DFT results

GFN1-xTB (tight binding) run on B2NP [P3m1] finished: mean atomic volume = 9.0 A^3/atom
EAM (force field) run on Fe2CoNi [P4/mmm] finished: mean atomic volume = 11.4 A^3/atom